First-principles data

silver (Ag) (No. 225), substitutional Bi (Ag site) at the 1/2⟨110⟩ dislocation of edge character, slip vector 1/2⟨110⟩ on (111), line sense along ⟨112⟩, one defect per 9.9 Å of dislocation length
functional: GGA-PBEsol
distance from Bi to its nearest atom (at the core): 2.89 Å
Löwdin charge of Bi (at the core): -0.68 e
distance of its best site from the core's centre: 4.8 Å
excess Voronoi volume of its best site in the clean core: 5.6 %

rhodium (Rh) (No. 225), substitutional Bi (Rh site) at the 1/2⟨110⟩ dislocation of edge character, slip vector 1/2⟨110⟩ on (111), line sense along ⟨112⟩, one defect per 9.3 Å of dislocation length
functional: GGA-PBEsol
distance from Bi to its nearest atom (at the core): 2.65 Å
Löwdin charge of Bi (at the core): 0.06 e
distance of its best site from the core's centre: 3.0 Å
excess Voronoi volume of its best site in the clean core: 6.7 %